DFT results

C2H4 adsorbed on Mo/Si-terminated tetragonal MoSi2(110) | r2SCAN+rVV10//rev-vdW-DF2 (remark: the same calculation in rev-vdW-DF2 missed its lab check on binding energies) | free energy of adsorption with harmonic vibrational contributions at 200 °C and 10 Pa: -0.18 eV | free energy of adsorption with harmonic vibrational contributions at 300 °C and 10 Pa: 0.09 eV | free energy of adsorption with harmonic vibrational contributions at 400 °C and 10 Pa: 0.36 eV
MoCp2Cl2 adsorbed on Mo(110) | RPBE//rev-vdW-DF2 (remark: the same calculation in rev-vdW-DF2 missed its lab check on binding energies; some starts fell apart, so it may be short-lived) | free energy of adsorption with harmonic vibrational contributions at 200 °C and 10 Pa: 0.27 eV | free energy of adsorption with harmonic vibrational contributions at 300 °C and 10 Pa: 0.55 eV | free energy of adsorption with harmonic vibrational contributions at 400 °C and 10 Pa: 0.83 eV
BH2Cl on Ru(0001) | optB88-vdW//rev-vdW-DF2 (remark: the same calculation in rev-vdW-DF2 missed its lab check on binding energies) | free energy of adsorption with harmonic vibrational contributions at 200 °C and 10 Pa: -1.18 eV | free energy of adsorption with harmonic vibrational contributions at 300 °C and 10 Pa: -0.91 eV | free energy of adsorption with harmonic vibrational contributions at 400 °C and 10 Pa: -0.65 eV
Al(CH3)2F on Rh(211) | r2SCAN+rVV10//rev-vdW-DF2 (remark: the same calculation in rev-vdW-DF2 missed its lab check on binding energies; some starts fell apart, so it may be short-lived; the slab's lower magnetic state isn't used) | free energy of adsorption with harmonic vibrational contributions at 200 °C and 10 Pa: -1.46 eV | free energy of adsorption with harmonic vibrational contributions at 300 °C and 10 Pa: -1.19 eV | free energy of adsorption with harmonic vibrational contributions at 400 °C and 10 Pa: -0.93 eV
Si2H6(ads) on the mixed Si–Ti termination of C54-TiSi2(131) (unit cell edges a < b < c) | RPBE//rev-vdW-DF2 (remark: the same calculation in rev-vdW-DF2 missed its lab check on binding energies) | free energy of adsorption with harmonic vibrational contributions at 200 °C and 10 Pa: 0.55 eV | free energy of adsorption with harmonic vibrational contributions at 300 °C and 10 Pa: 0.81 eV | free energy of adsorption with harmonic vibrational contributions at 400 °C and 10 Pa: 1.06 eV